Simulation summary

reaction Ni(iPr-dad)2* → Ni(CH3CH(CH2)NCHCHNCH(CH3)CH3)(iPr-dad)* + H* on Ni-terminated δ-Ni2Si(100) (axes b < a < c), iPr-dad: 1,4-diisopropyl-1,4-diazabutadiene by r²SCAN+rVV10//rev-vdW-DF2 (remark: the same calculation in rev-vdW-DF2 missed its lab check; the barrier may be too low, as DFT didn't follow the whole path) → Ea,app (from the gas-phase reactant) -1.85 eV